Calculated properties

As1 Be1 Ge1 P1 [I2₁2₁2₁]
functional: PET-MAD-S 1.6 (machine-learned potential)
elastic-constant Debye temperature T_D: 455.6 K

ordered Mg₀.₅Zn₀.₅O [P4/mmm]
functional: r2SCAN
elastic-constant Debye temperature T_D: 687.8 K

C1 Ge1 Re2 Y1 [Cmcm]
functional: PET-MAD-S 1.6 (machine-learned potential)
elastic-constant Debye temperature T_D: 325.0 K

ordered NaTa₀.₂₅Nb₀.₇₅O₃ [Im-3m]
functional: SevenNet-0 (machine-learned potential)
elastic-constant Debye temperature T_D: 626.4 K